{"compound": "La2AuHgSi2 (lanthanum gold mercury silicide)", "space_group": "P-6m2", "method": "PBEsol+D3(BJ)", "remark": "doubtful: it includes the strain energy of another functional's geometry", "formation enthalpy [eV/atom]": -0.7}
{"compound": "RbICl6", "space_group": "R-3m", "method": "AM05", "formation enthalpy [eV/atom]": -0.8}
{"compound": "BePb3S4 (beryllium lead sulfide)", "space_group": "I-42m", "method": "HSE06", "remark": "doubtful: it includes the strain energy of another functional's geometry", "formation enthalpy [eV/atom]": -0.4}
{"compound": "InGa3PSb3", "space_group": "Pmm2", "method": "PBEsol", "formation enthalpy [eV/atom]": -0.1}
{"compound": "intermetallic CoCu4Al2", "space_group": "I4mm", "method": "MACE-MPA-0 (machine-learned potential)", "formation enthalpy [eV/atom]": 0.0}
{"compound": "Cs4BiAsO5", "space_group": "Cm", "method": "MACE-MPA-0+D3(BJ) (machine-learned potential)", "formation enthalpy [eV/atom]": -1.6}
{"compound": "Zr4TiRuN6 (zirconium titanium ruthenium nitride)", "space_group": "Amm2", "method": "WC", "remark": "doubtful: it includes the strain energy of another functional's geometry", "formation enthalpy [eV/atom]": -1.6}
{"compound": "intermetallic Cu5Co6Ga", "space_group": "Cmmm", "method": "SOGGA", "remark": "doubtful: it includes the strain energy of another functional's geometry", "formation enthalpy [eV/atom]": 0.1}
{"compound": "K3In2Br5 (potassium indium bromide)", "space_group": "I4/mmm", "method": "vdW-DF-cx", "remark": "doubtful: it includes the strain energy of another functional's geometry", "formation enthalpy [eV/atom]": -1.7}
{"compound": "Ag3CuCl8 (silver copper chloride)", "space_group": "R-3m", "method": "vdW-DF2", "formation enthalpy [eV/atom]": -0.7}
{"compound": "VFe", "space_group": "P4/nmm", "method": "r2SCAN", "remark": "doubtful", "formation enthalpy [eV/atom]": -0.1}
{"compound": "Sc2MnAuC (scandium manganese gold carbide)", "space_group": "P4/mmm", "method": "PET-OMat-S (machine-learned potential)", "remark": "not the ground state", "formation enthalpy [eV/atom]": -0.6}
{"compound": "Hg2Mg2SeTe3", "space_group": "P3m1", "method": "PBEsol", "formation enthalpy [eV/atom]": -0.5}
{"compound": "La6AsP4Bi", "space_group": "C2/m", "method": "r2SCAN", "formation enthalpy [eV/atom]": -1.7}
{"compound": "WTi2S2Se4", "space_group": "P3m1", "method": "r2SCAN+D3(BJ)", "formation enthalpy [eV/atom]": -1.0}
{"compound": "Li5IrO4", "space_group": "C2/m", "method": "TM", "remark": "doubtful: it includes the strain energy of another functional's geometry", "formation enthalpy [eV/atom]": -1.6}
{"compound": "Ca2IrO4 (calcium iridium oxide)", "space_group": "I4/mmm", "method": "PBEsol", "formation enthalpy [eV/atom]": -2.0}
{"compound": "In5BP4Sb2", "space_group": "Cm", "method": "r2SCAN", "formation enthalpy [eV/atom]": -0.1}
{"compound": "RbKCuP (rubidium potassium copper phosphide)", "space_group": "P21/m", "method": "WC", "remark": "doubtful: it includes the strain energy of another functional's geometry", "formation enthalpy [eV/atom]": -0.3}
{"compound": "NbNi2", "space_group": "Immm", "method": "BLYP", "remark": "doubtful: it includes the strain energy of another functional's geometry", "formation enthalpy [eV/atom]": -0.2}
{"compound": "In2SeS", "space_group": "Cm", "method": "RPA@r2SCAN", "formation enthalpy [eV/atom]": -0.7}
{"compound": "intermetallic Ti4Ag3AuGa8", "space_group": "I4/mmm", "method": "PBEsol", "formation enthalpy [eV/atom]": -0.4}
{"compound": "Pb2Cd2SnS5 (lead cadmium tin sulfide)", "space_group": "I4mm", "method": "PET-OMAD-S (machine-learned potential)", "formation enthalpy [eV/atom]": -0.5}
{"compound": "intermetallic Zr6ZnBi2", "space_group": "P-62m", "method": "WC", "formation enthalpy [eV/atom]": -0.4}